Simulation summary

When InMgCa$_3$ (space group Cmcm, No. 63) is calculated with r2SCAN (remark: metallic, and in good metals electrons carry most of the heat), the bulk over shear modulus is 1.48, the longitudinal sound speed is 4.40 km/s, the transverse sound speed is 2.62 km/s, the mean sound speed is 2.90 km/s, the Debye temperature is 273 K and the minimum lattice thermal conductivity is 0.53 W/(m K).